DFT results

r2SCAN run on ZnO(10-10), 5.7 Å film finished: theoretical smallest valence-to-conduction band gap at the same k-point = 1.669 eV [measured: bulk ZnO (wurtzite, P63mc): band gap 3.2 eV]
r2SCAN+rVV10 run on GaIn3N3As(11-20) (P3m1, #156), 7.1 Å film finished: theoretical smallest valence-to-conduction band gap at the same k-point = 0.330 eV
PBEsol run on ZnSiN2(11-20) (P3m1, #156), 7.7 Å film finished: theoretical smallest valence-to-conduction band gap at the same k-point = 1.116 eV
PBE run on TiHfO4(0 0 1) (P2/c, #13), 7.7 Å film finished: theoretical smallest valence-to-conduction band gap at the same k-point = 2.311 eV
optB88-vdW run on PbSe (Cmcm), sheet, 1 layer finished: theoretical smallest valence-to-conduction band gap at the same k-point = 1.417 eV [measured: bulk PbSe (rocksalt, Fm-3m): smallest direct gap 0.29 eV (300 K, direct)]
HSE06@PBE run on 1T-HfS2 (P-3m1, #164) finished: theoretical smallest valence-to-conduction band gap at the same k-point = 2.901 eV
PBE+D3(BJ) run on ZnCdCl4 (P2/m, #10), two-dimensional crystal, 1 layer finished: theoretical smallest valence-to-conduction band gap at the same k-point = 4.078 eV
PBEsol run on HfSiC2 (P3m1), (11-20) surface, 6.6 Å film finished: theoretical smallest valence-to-conduction band gap at the same k-point = 1.243 eV